Formula  Symmetry  Case  Theory  Result
PtNiSi2  Pmn21  -1.5% uniaxial strain along [010]  DFT-PBE  lattice parameter a 3.536 Å; lattice parameter b 5.329 Å; c-axis length 5.866 Å; D_calc 9.313 g cm⁻³; average distance from each atom to its closest neighbor 2.366 Å; minimum distance from Ni to its nearest neighbors 2.376 Å
Ti2W3  #69  -2.25% biaxial strain in the (010) plane, other dimensions held  DFT-r2SCAN  average distance from each atom to its closest neighbor 2.668 Å; minimum distance from W to its nearest neighbors 2.663 Å; first-shell W bond distance (max.) 2.737 Å